DFT results

r²SCAN+rVV10 gives the reaction [CH3O]* + Ru(dmbd)(CO)3 → [CH3O]Ru(dmbd)(CO)2* + CO (Ru(dmbd)(CO)3 = tricarbonyl(2,3-dimethylbutadiene)ruthenium) at a full inhibitor layer of trimethoxy(propyl)silane (bound by Si(nPr)(OMe)3 → SiC5H13O2* + CH3O*; 1.7 per nm²) on pristine TiN(100) (supercell area of 1.78 nm²) a d_TS(Ru–O), reacting atoms of 2.32 Å and a d_TS(Ru–C), reacting atoms of 2.59 Å. r²SCAN+rVV10 predicts that the reaction [C2H3O2]* + Ru(acac)3 → acac* + [C2H3O2]Ru(acac)2 (Ru(acac)3 = tris(acetylacetonato)ruthenium) at a full inhibitor layer of acetic acid (bound by AcOH + NH2* → C2H3O2* + NH3; 4.3 per nm²), less one molecule per cell, on amorphous Si3N4 with 4.3 NH2 and 4.3 NH per nm² (1.16 nm² cell) (remark: one patch of a glass that a learned potential made; the slab has a lower form) has a smallest of 3 reacting Ru–O interatomic distances at the saddle point of 2.05 Å, a r_TS(Ru–O), longest of 3 reacting contacts of 3.17 Å, a shorter reacting O–Si bond distance at the saddle point of 1.84 Å and a longer reacting O-Si distance at the transition state of 2.27 Å. r²SCAN+rVV10 gives the reaction Ru(tmm)(CO)3 → Ru(tmm)(CO)2* + CO (Ru(tmm)(CO)3 = tricarbonyl(trimethylenemethane)ruthenium) at a full inhibitor layer of 1,2,4-triazole (bound by triazole + OH* → C2H2N3* + H2O; 3.4 per nm²), less one molecule per cell, on amorphous SiO2 with 4.1 OH/nm² (supercell area of 1.45 nm²) (remark: one patch of a glass that a learned potential made; the slab has a lower form) a d_TS(Ru–O), reacting atoms of 2.85 Å and a d_TS(Ru–C), reacting atoms of 2.95 Å. r²SCAN+rVV10 gives the reaction Ru(tmm)(CO)3 → Ru(tmm)(CO)2* + CO (Ru(tmm)(CO)3 = tricarbonyl(trimethylenemethane)ruthenium) at a full inhibitor layer of aniline (bound by aniline + OH* → C6H6N* + H2O; 2.3 per nm²), less one molecule per cell, on hydroxylated monoclinic ZrO2(-111), with 4.5 bridging OH per nm² (1.33 nm² cell) (remark: an unconfirmed saddle) a d_TS(Ru–O), reacting atoms of 2.80 Å and a d_TS(Ru–C), reacting atoms of 2.76 Å. r²SCAN+rVV10 gives the reaction [C5H7O2]* + Ru(chd)(CO)3 → [C5H7O2]Ru(chd)(CO)2* + CO (Ru(chd)(CO)3 = tricarbonyl(1,3-cyclohexadiene)ruthenium) at a full inhibitor layer of acetylacetone (enol) (bound by Hacac → C5H7O2* + ½ H2; 2.5 per nm²), less one molecule per cell, on bare Ru(0001) surface (supercell area of 1.57 nm²) (remark: an unconfirmed saddle) a d_TS(Ru–O), reacting atoms of 3.18 Å and a d_TS(Ru–C), reacting atoms of 2.65 Å. r²SCAN+rVV10 predicts that the reaction RuO4 → RuO3* + O* at a full inhibitor layer of pivalic acid (bound by tBuCOOH → C5H9O2* + ½ H2; 3.4 per nm²), less one molecule per cell, on bare Cu(111) surface (supercell area of 1.48 nm²) (remark: the inhibitors move aside, over an unknown barrier) has a d_TS(Ru–O), reacting atoms of 2.40 Å, a d_TS(Ru–Cu), reacting atoms of 2.76 Å and a d_TS(O–Cu), reacting atoms of 1.94 Å. r²SCAN+rVV10 predicts that the reaction Ru(tmm)(CO)3 → Ru(tmm)(CO)2* + CO (Ru(tmm)(CO)3 = tricarbonyl(trimethylenemethane)ruthenium) at a full inhibitor layer of acetic acid (bound by AcOH + OH* → C2H3O2* + H2O; 5.4 per nm²) on amorphous Al2O3 with 7.2 OH/nm² (supercell area of 1.11 nm²) (remark: a surface atom is drawn up, over an unknown barrier; an unconfirmed saddle; one patch of a glass that a learned potential made; the reference layer relaxed to a lower form; the slab has a lower form) has a d_TS(Ru–O), reacting atoms of 2.85 Å and a d_TS(Ru–C), reacting atoms of 2.86 Å.